Computed values

crystal & symmetry & case & method & remark & result \\
\hline
V4CrIr5 & P4/mmm & - & PBEsol & - & mean atomic volume 13.3 A^3/atom \\
Cd$_2$OSe & P4/nmm & - & BEEF-vdW & - & mean atomic volume 20.1 A^3/atom \\
Hg$_3$PdGa$_2$Al$_3$ & P$\bar{6}$2m & in the Mg$_3$PdGa$_2$Al$_3$ lattice & PET-MAD-S 1.6 (machine-learned potential) & - & c$_{11}$ 120.7 GPa; c$_{12}$ 109.8 GPa; c$_{13}$ 85.21 GPa; c$_{33}$ 106.1 GPa; c$_{44}$ -7.48 GPa \\
C14H16Cu2N8S4 & P-1 & at 0.5 GPa & r2SCAN+D3(BJ) & - & maximum distance from C to its first-shell neighbors 1.437 Å; volume change -3.285 % \\
SnGeSi$_4$N$_8$ & Pm & +0.5% uniaxial strain parallel to [100] & GFN1-xTB (tight binding) & - & mean atomic volume 11.8 A^3/atom \\
Cs$_2$AuBi & Cmcm & - & LDA & - & hole effective mass m$_h$* harmonically averaged over directions 1.074 m₀ \\
3R-MoSe2 & R3m & +2% uniaxial strain along [0001] & GFN1-xTB (tight binding) & doubtful: it relaxed to a cell whose proportions differ from the given one's by over 8% & mean atomic volume 20.5 A^3/atom \\
HfO2 & Pmn21 & - & HSE06 & - & m$_e$* 1.05 m₀ \\